DFT results

amorphous In-Zn-O with In:Zn = 1:5, Zn atom (neighbours O at 1.90, 1.96 and 2.03 Å; H at 1.66 Å; nearest metal Zn at 2.71 Å; 1.66 Å from the defect) at interstitial H (charge -1; as H on metal; nearest metals Zn at 1.7 Å, Zn at 1.9 Å, In at 2.5 Å, Zn at 2.6 Å and Zn at 2.7 Å) / HSE06 ΔSCF on r²SCAN geometries (remark: not checked against measurements; a learned potential made the glass; usually not the lowest form at this charge; without the cell's charged background, about 0.2 eV higher per unit of positive charge) / Zn 2p binding energy relative to the average for zinc in the defect-free film -0.40 eV
abstraction reaction BBr3 + H → BBr2 + HBr in the gas phase / transition-state theory with Eckart tunneling on r²SCAN-D4//ωB97X-D3(BJ) / log10 k_HPL at 100 °C (k in cm³/molecule/s) -16.2 / log10 k_HPL at 200 °C (k in cm³/molecule/s) -14.9 / log10 k_HPL at 300 °C (k in cm³/molecule/s) -14.1 / log10 k_HPL at 400 °C (k in cm³/molecule/s) -13.5
ZrO2 (polar orthorhombic Pca2₁) doped with Ca on 3.12% of the cation sublattice and charge-balanced by vacancies on 1.56% of O sites, biaxially strained (-1%) (001) film, single Zr31CaO63 SQS, coherent polarization reversal by exchange of the polar and nonpolar spacer layers / r2SCAN meta-GGA (remark: not checked against measurements) / transition-state energy for polarization switching, relative to the initial polar state 43.0 meV per formula unit / energy of the switched state referenced to the as-built state, dopants staying on the same sites 20.5 meV per formula unit / half of the polarisation reversal 2P_s along the c-axis 50.5 μC cm⁻²
interstitial H in amorphous In-Zn oxide (In:Zn = 1:2), 156-atom sample no. 2, Fermi level at the conduction band minimum, against ½H2 / r2SCAN meta-GGA (remark: a learned potential made the glass; not checked against measurements; corrected for the glass's own relaxation) / E_form (q = +1, most stable site) -1.72 eV
surface step CuH* + H* → Cu* + H2* on a Cu(111) surface / RPBE//rev-vdW-DF2 (remark: this method puts whole depositions too far uphill) / ΔrE for separately adsorbed species -0.08 eV
bixbyite In2O3 [Ia-3], Co on In's site, charge +1, spin 1/2, on the In site with 6 O at a mean 2.18 Å, about S6 symmetry, nucleus: Co with 6 O at 1.94 Å, part of the defect and with the most spin / HSE06 hybrid DFT (remark: transition-metal guests' couplings missed their lab check; the orbital term is left out, and may be large) / isotropic hyperfine coupling constant of ⁵⁹Co -82.7 MHz / axial hyperfine interaction constant b for Co-59 (A∥ = a + 2b) 125 MHz
gas-phase dissociative electron attachment e⁻ + HfCl3(StBu) → HfCl2(StBu)⁻ + Cl / PBE0-D3(BJ)//ωB97X-D3(BJ) (remark: not checked against measurements; a ground state's spin is unsure) / reaction threshold energy from thermochemistry at 0 K 4.22 eV
gaseous Ge(OtBu), name: (tert-butoxo)germanium / ωB97M-V//ωB97X-D3(BJ) (remark: not checked against measurements) / adiabatic ionization potential 6.11 eV